According to r2SCAN meta-GGA, fluorine at the coincidence-lattice interface of aluminum (111) with the titanium-terminated (111) face of TiN (most stable interstitial site, one solute atom per 0.90 nm², matched at 13:12 surface cells, rotated by 16.1°, TiN strained by -1.7% and -1.7%) (remark: not checked against measurements; an idealized interface, with no sites tried inside the TiN) has a segregation energy from its most stable form, off the lattice sites beside an empty Al site, in bulk Al (negative if bound) of -0.36 eV.